At the r2SCAN meta-GGA level, orthorhombic V12CrSn3 (space group #47) shows an average partial charge on vanadium by Bader partitioning of 0.36 e, an average partial charge on chromium by Bader partitioning of -0.65 e and an average partial charge on tin by Bader partitioning of -1.23 e.
At the r2SCAN meta-GGA level, BaZnSn3 (space group I4mm) shows a formation energy of -0.40 eV atom⁻¹.
According to HSE06 hybrid DFT, Rb4ZnBi2 (space group R-3m) has a theoretical E_g^dir of 1.01 eV, a theoretical E_g (with SOC) of 0.52 eV and a theoretical SOC-corrected minimum direct gap of 0.52 eV.
At the r2SCAN meta-GGA level, K2SrV4O12 (space group P4/nbm) shows an electron effective mass m_n* (density of states) of 8.1 mₑ, an effective conduction band density of states (300 K) of 5.8e+20 cm⁻³, a gap to the next-higher conduction band of 0.00 eV, an effective mass (holes) of 11 mₑ, a valence-band density-of-states effective mass of 11 mₑ and a N_V (300 K) of 8.8e+20 cm⁻³.
At the r2SCAN+rVV10 shifted to the HSE06 gap level, triclinic La12Mn3Al4Se28 (space group #1) shows a principal refractive index at 589 nm (33° from a) of 2.86, a principal refractive index at 589 nm (57° from a) of 2.91 and a refractive index at 21° from [001] at a wavelength of 589 nm of 2.95.
According to r2SCAN+U, MgNb4VO12 (space group P1) has a cell volume per atom of 12.2 A^3/atom.
According to r2SCAN meta-GGA, cubic Sr4Pd (space group #221) has a G-modulus of 12.0 GPa, a Young's modulus of 30.0 GPa, a Poisson's ratio of 0.25, a density of 3.33 g cm⁻³, an inverse volume compressibility of 20.2 GPa and a universal anisotropy index A^U of 0.03.
According to r2SCAN+SOC, Sc2Mn3Co (space group Cmcm) has a μ_orb of Co (spins ∥ a) of 0.033 Bohr magnetons and a m_orb(Co) for M ∥ b of 0.034 Bohr magnetons.